DFT results

According to r²SCAN with the coupling to phonons, Y₂NiBe₂Si [Pmm2] (spin-orbit: if heavy) has a r2SCAN electronic specific heat coefficient γ, including any spin-orbit correction of 11.75 mJ/(mol K²).